Calculated properties

Pb$_{2}$ZrHfO$_{6}$ [R3m] was studied in r²SCAN-L (remark: doubtful), where its directionally averaged hole effective mass (harmonic mean) equals 0.917 mₑ.